La4 Sb2 Sn1 [I-42d] by r2SCAN meta-GGA -> crystal density 6.53 g/cm3, E_compound − E_competing phases 5 meV per atom, cohesive energy (E_coh) 4.64 eV per atom, density of states at the Fermi level 1.02 per eV per atom
N4 Ta2 Y1 [Cmcm] by r2SCAN meta-GGA -> crystal density 10.30 g/cm3, E_compound − E_competing phases -86 meV per atom, cohesive energy (E_coh) 7.17 eV per atom, density of states at the Fermi level 0.16 per eV per atom
CsCl-type burnt lime by r²SCAN+rVV10 -> crystal density 3.85 g/cm3, E_compound − E_competing phases 461 meV per atom, cohesive energy (E_coh) 5.35 eV per atom; vs experimental value: CaO (Fm-3m): density = 3.3 g/cm³ (298 K), cohesive energy = 5.505 eV per atom
Ge3 Se1 Te2 [P3m1] by r²SCAN+rVV10 -> crystal density 5.96 g/cm3, E_compound − E_competing phases 45 meV per atom, cohesive energy (E_coh) 3.40 eV per atom
L21 Cu2HfAl by r2SCAN meta-GGA -> crystal density 9.45 g/cm3, E_compound − E_competing phases 14 meV per atom, cohesive energy (E_coh) 4.79 eV per atom, density of states at the Fermi level 0.28 per eV per atom
Hf4 N3 [R3m] by r2SCAN meta-GGA -> crystal density 13.55 g/cm3, E_compound − E_competing phases 53 meV per atom, cohesive energy (E_coh) 7.33 eV per atom, density of states at the Fermi level 0.38 per eV per atom
Mn4Fe3Al [R-3m] by r2SCAN meta-GGA -> crystal density 6.76 g/cm3, E_compound − E_competing phases 147 meV per atom, cohesive energy (E_coh) 3.76 eV per atom, density of states at the Fermi level 0.73 per eV per atom
Sc3MgN [Pm-3m] by r2SCAN meta-GGA -> crystal density 3.13 g/cm3, E_compound − E_competing phases -4 meV per atom, cohesive energy (E_coh) 4.62 eV per atom, density of states at the Fermi level 0.77 per eV per atom
Ca2 O8 Pb3 [R-3m] by r2SCAN meta-GGA -> crystal density 6.91 g/cm3, E_compound − E_competing phases 19 meV per atom, cohesive energy (E_coh) 4.43 eV per atom
lanthanum monosilicate [P21/c] by r2SCAN meta-GGA -> crystal density 5.46 g/cm3, E_compound − E_competing phases -35 meV per atom, cohesive energy (E_coh) 6.95 eV per atom
MnCoGa [P-3m1] by r2SCAN meta-GGA -> crystal density 7.99 g/cm3, E_compound − E_competing phases 24 meV per atom, cohesive energy (E_coh) 3.83 eV per atom, density of states at the Fermi level 0.51 per eV per atom
BaCdS2 [Pnma] by r²SCAN+rVV10 -> crystal density 4.95 g/cm3, E_compound − E_competing phases 12 meV per atom, cohesive energy (E_coh) 4.06 eV per atom